First-principles data

According to r2SCAN meta-GGA, TlSbF6 [R-3m] (+3% shear strain between [1-100] and [11-20]) has a strain energy per atom of 0.456 meV per atom and a shear stress τ of 0.315 GPa.